First-principles data

According to rev-vdW-DF2, LiTlO (space group R-3m) has an E_form of -1.29 eV/atom.